Simulation summary

| Compound | Symmetry | Case | Method | Remark | Electron work function [eV] |
|---|---|---|---|---|---|
| BaSbAs | P3m1 | (11-20) surface, 12.0-Å-thick slab | r2SCAN meta-GGA | - | 3.20 |
| HfPtPd₂ | Cmcm | (001) surface, 9.2-Å-thick slab | r2SCAN meta-GGA | - | 4.91 |
| CoGe₂ | C2/m | (100) surface, 7.2-Å-thick slab | HISS | - | 4.78 |
| Sc₃AgAl₃Ge₂ | P-62m | (10-10) surface, 5.8-Å-thick slab | r2SCAN meta-GGA | - | 3.39 |
| CoSe2 | - | (001) film, about 10 Å thick, with S for the outermost Se | DFT (PBEsol) | - | 5.18 |
| La₂CuSn₆ | Amm2 | (010) surface, 8.9-Å-thick slab | HISS | - | 4.09 |
| SrMgAg₅ | I-4m2 | (100) surface, 3.6-Å-thick slab | r2SCAN+SOC | - | 4.16 |
| Sc₅PdGa₄ | P4/mmm | (110) surface, 7.0-Å-thick slab | r2SCAN meta-GGA | - | 3.95 |
| LuCd | - | (110) slab, t ≈ 13 Å, outermost Cd atoms replaced with In | DFT (PBEsol) | - | 4.00 |
| V₇Co | I4/mmm | (100) surface, 6.2-Å-thick slab | HSE12s | - | 4.81 |
| SrAu₂ZnSn | I-4m2 | (100) surface, 6.6-Å-thick slab | r2SCAN meta-GGA | - | 3.83 |
| PtGe₂ | - | (110) slab, t ≈ 11 Å, outermost Pt atoms replaced with Pd | rev-vdW-DF2 | - | 4.74 |
| Ta₂NbAl₂ | - | (100) slab, roughly 14 angstroms thick, using the ordered phase's crystallographic axes, outermost aluminum atoms replaced by gallium | optB88-vdW | - | 4.25 |
| SrPd₄Si₂ | P4₂/mnm | (001) surface, 3.8-Å-thick slab | r2SCAN+SOC | - | 3.63 |
| TaIr₂ | - | (010) slab, ~12 Å thick | MS-B86bl | - | 4.94 |
| Pt₂AgB | R3m | (11-20) surface, 6.0-Å-thick slab | HSE06 hybrid DFT | doubtful | 5.00 |